r²SCAN ΔSCF on r²SCAN+rVV10 geometries gives a surface O atom (bonded to Zn, and to Si of the adsorbate; 0.1 Å above the adsorbate-free surface's top heavy atom) beside the adsorbed product of the step O-H* + SiH(NMe2)3 → O-SiH(NMe2)2* + HNMe2 on hydroxylated w-ZnO(0001) with a bridging OH coverage of 5.6 nm⁻² (coverage 0.92 per nm²) (remark: its lab check passed, but had no case like this; the slab has an unscreened polarization field; the product may have lower forms) a final-state (screening) contribution to the O 1s binding energy shift from the substrate line of 0.55 eV.
PBEsol ΔSCF on HSE06 geometries predicts that an O atom (bonded to 3 Hf at 2.00 to 2.29 Å; 2.4 Å from the defect's centre; 1.7 Å into the amorphous HfO2 from the interface) at interstitial H (charge -1; 0.4 Å into the amorphous SiO2 from the interface) in a stack of amorphous SiO2 capped with amorphous HfO2 (remark: atoms' shifts narrowly missed their lab check; one small model of the interface; includes a wider rearrangement of the stack) has a final-state contribution to the O 1s core-level shift relative to the mean line inside defect-free amorphous HfO2 of -0.03 eV.